First-principles data

The (10-11) surface of V9N4 (R-3m) was studied in DFT (r2SCAN), where its workfunction equals 4.42 eV.

hexagonal SnZr2 (P63/mmc) was studied in DFT (PBEsol), where its shear modulus equals 59 GPa and its elastic modulus equals 151 GPa.

Within DFT (r2SCAN), orthorhombic Al12FeMn (Amm2) is found to have a ΔHf of -0.12 eV per atom.

Within hybrid DFT (HSE06), monoclinic CuNa4Cl5 (C2/m) is found to have a computed bandgap of 4.90 eV.

rhombohedral Au4BaK2 (R-3m) was studied in DFT (r2SCAN), where its shear modulus equals 5 GPa and its elastic modulus equals 13 GPa.

an orthorhombic CrLaB4(211) slab (Pbam) was studied in DFT (r2SCAN), where its workfunction equals 3.33 eV.

trigonal AlTe (aluminum monotelluride) (P-3m1) was studied in r²SCAN+rVV10, where its magnetization M equals 0.00 Bohr magnetons per atom.

Within an optimally tuned hybrid (PBE-based), KNdTe2 (R-3m) (remark: 4f levels left out) is found to have a computed optimally tuned hybrid-functional separation between the lowest direct gap and the fundamental gap of 0.85 eV, a tuned fraction of short-range exact exchange of 37.3 % and a WF spread Ω for the orbital used to tune the hybrid of 3.33 Å².

Within DFT (r2SCAN), monoclinic Mg2Si3O8 (C2/m) is found to have a computed lowest direct bandgap of 6.68 eV.

tetragonal HgMgAgTlS4 (I-4) was studied in DFT (r2SCAN), where its ρ_calc equals 5.54 g/cm^3, its formation energy with respect to competing phases equals 30 meV atom⁻¹ and its cohesive energy per atom equals 2.93 eV per atom.

rhombohedral Al7Ga6MoSb7As7 (R3) was studied in r²SCAN+rVV10 (remark: the magnetic order is undecided), where its magnetization M equals 0.11 Bohr magnetons per atom.

Within DFT (r2SCAN), YZrSiAsS2 (P4/nmm) is found to have an area-averaged γ of the equilibrium crystal shape (ECS) of 0.74 J m⁻², a Wulff area fraction of the main facet family of 43 %, an equilibrium crystal shape (ECS) flatness of 1.84, a degree of elongation of the equilibrium particle shape of 1, a sphericity Ψ of the equilibrium particle shape of 0.86 and a 5 nm particle formation energy of -1.408 eV per atom.

Within DFT (r2SCAN), LiZn7Ti8N16 (P1) (remark: the magnetic order is undecided) is found to have a magnetization M of 0.02 Bohr magnetons per atom.

Within r²SCAN+rVV10, tetragonal Al3Li4Sb2Te2I3 (I-4m2) is found to have a magnetization M of 0.00 Bohr magnetons per atom.

trigonal Hf11Ge2N10 (P-3m1) was studied in DFT (r2SCAN), where its cell volume per atom equals 12.8 Å³ per atom.

Within r²SCAN with the RPA's correction, neutral v(N) in tetragonal Zr2KN3 (I4/mmm) is found to have a RPA-corrected nitrogen vacancy formation energy of 3.61 eV.

Within DFT (r2SCAN), trigonal InMg2AgO4 (P-3m1) is found to have a ρ_calc of 5.26 g/cm^3, a formation energy with respect to competing phases of 38 meV atom⁻¹ and a cohesive energy per atom of 4.58 eV per atom.

Within DFT (r2SCAN), Ba2Sr2ZnSc2HfO8Te2 (I-4m2) is found to have a cell volume per atom of 17.8 Å³ per atom.

Within r²SCAN+rVV10, orthorhombic GaN2H5F2 (Aem2) is found to have a ΔHf of -1.10 eV per atom.

a cubic IrTiSi(311) slab (F-43m) was studied in DFT (r2SCAN), where its surface formation energy equals 1.78 J m⁻².

cubic Sm2O3 (samarium oxide) (Ia-3) was studied in DFT (PBEsol), where its ρ_calc equals 7.22 g/cm^3 and its formation energy with respect to competing phases equals -429 meV atom⁻¹. When it is measured, the density is 7310 kg/m³, or 7.31 g/cm³ (cubic).

orthorhombic Ta21O25 (Cmmm) was studied in DFT (r2SCAN), where its shear modulus equals 73 GPa and its elastic modulus equals 185 GPa.

Within DFT (r2SCAN), the (01-12) surface of Tl3Sb3O11 (R-3) (remark: perhaps lowered by a distortion) is found to have a surface formation energy of 0.85 J m⁻².

The (001) surface of TiGe (Pnma) was studied in DFT (r2SCAN), where its surface formation energy equals 1.33 J m⁻².